Simulation summary

β-Si₃N₄(0001) slab covered with 6.0 F/nm² and 6.0 NH/nm², etch step (*N)2SiF2 + HF(g) → (*N)SiF3 + *NH (HF breaking the Si-N back bond; once the site has reacted with 1 HF; the site also has a dative bond to *NH2), simulation box with 1.50 nm² in-plane area by r2SCAN+rVV10 (remark: one edge is a state of the slab's back) -> calculated electronic gap of the starting thin slab model, counting surface states 4.61 eV, calculated electronic band gap of the thin slab in the transition structure, with surface states included 4.59 eV
neutral Br atom interacting with a neutral Re atom in vacuum, lowest electronic state found, relative to the separated-atom limit by scalar-relativistic Hartree-Fock (remark: not checked against measurements; lacks spin-orbit coupling, which matters here) -> two-body interaction energy at 1.1 Å separation 140.6 eV, two-body interaction energy at 1.2 Å separation 91.65 eV, two-body interaction energy at 1.3 Å separation 60.27 eV, two-body interaction energy at 1.4 Å separation 39.62 eV, two-body interaction energy at 1.5 Å separation 25.55 eV, two-body interaction energy at 1.6 Å separation 16.19 eV